At the PBEsol level, C GB diffusion, Σ5 (001) twist boundary in fcc Cu (remark: the same calculation in r2SCAN missed its lab check) shows a segregation energy from its most stable site in bulk Cu (negative if bound) of -0.91 eV.